compound	space group	theory	direct absorption onset at α = 1 μm⁻¹ [eV]	theoretical onset–gap separation (E_onset − E_gap) [eV]	direct absorption onset at α = 10 μm⁻¹ [eV]	α_dir(589 nm) [per μm]	ideal solar cell efficiency for a 0.5 μm thick absorber with direct absorption only [%]
Ca3ZnCoO6	C2/c	r2SCAN+U shifted to the HSE06 gap	2.94	0.14	3.24	0.00	5.1
monoclinic Se3Sr4Te	#13	r2SCAN+rVV10 shifted to the HSE06 gap	3.37	0.59	3.60	0.00	1.9